r2SCAN ΔSCF predicts that the Na–Y complex (Na_Ca–Y_Ca) in CaF2 (#225) (charge 0, atom: Y with 8 F at 2.22 to 2.30 Å, part of the defect) (remark: such values missed their lab check, which had only other elements) has an Y 3d XPS chemical shift vs. Y on the Ca site (q = +1) of -0.58 eV, an initial-state Y 3d binding-energy shift with respect to the Y_Ca defect with charge +1 of -0.58 eV and a final-state contribution to the Y 3d core-level shift relative to Y on the Ca site in charge state +1 of 0.00 eV.